Computed values

| crystal | system | method | remark | core-level Y 3d5/2 binding-energy shift (relative to the substrate's own line) [eV] |
|---|---|---|---|---|
| hydroxylated cubic bixbyite Y2O3(111) (3.1 bridging OH/nm²) | surface Y atom (bonded to 6 O, and to O of the adsorbate; 1.5 Å below the adsorbate-free surface's top heavy atom) beside reacted acetic acid (split into C2H3O2 (on Y) and H (on O)), adsorbed at an areal density of 0.52/nm² | HSE06 ΔSCF on r²SCAN+rVV10 geometries | its lab check passed, but had no case like this; other products may be lower; less sure for a transition metal in a compound | 0.51 |